r2SCAN+rVV10 run on amorphous Si30.4B9.6O30N30 (remark: a learned potential made the glass) finished: c_v (harmonic, 500 K) = 1.01 J g⁻¹ K⁻¹, c_v (harmonic, 600 K) = 1.09 J g⁻¹ K⁻¹
r2SCAN+rVV10 run on amorphous Si-Mg-O (cation ratio Si:Mg = 69:31) (remark: a learned potential made the glass) finished: electronic dielectric constant = 2.33, static relative permittivity = 5.67
r2SCAN+rVV10 run on amorphous Hf-Y-Zr-Mg-O (cation ratio Hf:Y:Zr:Mg = 60:16:16:8) (remark: a learned potential made the glass) finished: electronic dielectric constant = 4.30, static relative permittivity = 21.4
r2SCAN with HSE06's shift run on amorphous Sn-Ga-Si-O (cation ratio Sn:Ga:Si = 44:29:27) (remark: a learned potential made the glass) finished: theoretical Tauc gap = 3.081 eV, RI at 633 nm = 1.871
r2SCAN+rVV10 run on amorphous (Hf0.53Si0.47)O2 (remark: a learned potential made the glass; this method failed its lab check; its conductivities tend to be low) finished: Allen–Feldman thermal conductivity κ_AF at T = 600 K = 0.766 W m-1 K-1
DFT-HSE06 run on amorphous ZnSnO3, point defect H_O (remark: this method failed its lab check; a learned potential made the glass; only 2 of 6 sites gave a value) finished: standard deviation over sites of the +1/0 transition level above the valence band edge = 0.01 eV, standard deviation over sites of the 0/-1 transition level above the valence band edge = 0.27 eV
r2SCAN+rVV10 run on amorphous Sn34Ga33In33 oxide (remark: a learned potential made the glass; this method failed its lab check; its conductivities tend to be low) finished: harmonic Allen-Feldman heat conductivity at 300 K = 0.798 W m-1 K-1, α(300 K) = 0.318 mm²/s
DFT-r2SCAN run on amorphous Si53Mg28K13Zn6 oxide (remark: a learned potential made the glass) finished: static relative permittivity = 7.265
r2SCAN+rVV10 run on amorphous Ta-Al-Zr-Si-O (cation ratio Ta:Al:Zr:Si = 59:18:18:5) (remark: a learned potential made the glass; this method failed its lab check; its conductivities tend to be low) finished: harmonic Allen-Feldman heat conductivity at 300 K = 0.742 W m-1 K-1, α(300 K) = 0.330 mm²/s
r2SCAN+rVV10 run on amorphous Si-Zn-Zr-O (cation ratio Si:Zn:Zr = 64:23:13) (remark: a learned potential made the glass) finished: mass density = 3.184 g/cm^3, Young's modulus = 69.663 GPa, mean coordination of the cations = 4.222, average nearest-neighbor bond length = 1.780 Å, energy of formation = -2.793 eV atom⁻¹
r2SCAN+rVV10 run on amorphous arsenic-tellurium-selenium (40 at.% As, 33 at.% Te and 27 at.% Se) (remark: a learned potential made the glass; this method failed its lab check; its conductivities tend to be low) finished: Allen–Feldman thermal conductivity κ_AF at T = 600 K = 0.135 W m-1 K-1
r2SCAN+rVV10 run on amorphous Ba/Zr-doped TiO2 (10 cation % Ba and 5 cation % Zr) (remark: a learned potential made the glass) finished: κ_min (Cahill-Pohl, 300 K) = 1.1 W m-1 K-1, high-temperature limit of the Cahill-Pohl minimum thermal conductivity = 1.3 W m-1 K-1, longitudinal wave velocity = 6.17 km/s, shear wave speed = 3.16 km/s